Sc6SnSb2Se3 in C2/m by r2SCAN -> ⟨V_Bader⟩(Sc) 12.0 Å^3, ⟨V_Bader⟩(Sn) 36.3 Å^3, ⟨V_Bader⟩(Sb) 36.7 Å^3, ⟨V_Bader⟩(Se) 31.1 Å^3
RbVOBr4 in C2 by r²SCAN+rVV10 -> electron band mass 4.30 m_0
Cs2Li2GeO4 in P-1 by r2SCAN -> electron effective mass m_e* at 24° to [11−1] 0.40 m_0, electron effective mass m_e* at 12° to [011] 0.43 m_0, electron effective mass m_e* at 4° to [1−10] 0.50 m_0
UHBr2 in P6_3/mmc by r²SCAN+rVV10 -> Bader partial charge averaged over U sites 1.90 e, Bader partial charge averaged over H sites -0.60 e, Bader partial charge averaged over Br sites -0.65 e
Bi2InSe4Cl in C2/m by r²SCAN+rVV10 shifted to the HSE06 gap -> RI (long-wavelength limit) 3.29, optical permittivity ε_opt 10.8, index of refraction at 589 nm 3.99, birefringence in the long-wavelength limit 0.219, birefringence at 589 nm 0.273, direct-transition absorption onset at α = 1 × 10⁴ cm⁻¹ 2.05 eV
CoNiIr2 intermetallic in I-4m2 by r²SCAN with spin–orbit coupling -> MAE density 2.46 MJ/m³, MCA energy 0.77 meV per magnetic atom
lanthanum beryllium titanium nitride LaBeTiN3 in P2_1/m by HSE06 -> theoretical minimum vertical gap between the valence and conduction bands 1.14 eV, theoretical band gap including spin-orbit coupling 1.08 eV
ScHf2Rh5 in Pbam by r2SCAN -> ε′(633 nm) 4.5, imaginary dielectric function ε_2(633 nm) 24